First-principles data

Crystal & Space group & Functional & Theoretical E$_{gap}$ [eV] \\
\hline
Bi6WO12 & R-3 & r2SCAN & 2.71 \\
Rb$_2$CuBr$_5$ & P4/mmm & HSE06 & 0.17 \\
Mg$_2$CdSeS$_2$ & Cmc2$_1$ & HSE06 & 3.44 \\
Co$_3$Te$_8$ & R$\bar{3}$ & r2SCAN & 0.00 \\
LaYO$_2$(O$_2$) & Cm & HSE06 & 5.54 \\
AgZn$_2$AlO$_4$ & I$\bar{4}$2m & HSE06 & 1.89 \\
La$_2$CoGaO$_6$ & R$\bar{3}$ & r2SCAN+rVV10 & 1.52 \\
BiSb$_3$S$_6$ & P2$_1$/m & HSE06 & 1.82 \\
CaRh6B4 & P6/mmm & r2SCAN & 0.00 \\
Ag$_2$ReCl$_6$ & R$\bar{3}$ & r2SCAN+rVV10 & 1.52 \\
Y$_2$CF$_2$ & P$\bar{3}$m1 & HSE06 & 1.95 \\
Sr$_2$AlSbO$_6$ & I4/m & HSE06 & 4.27 \\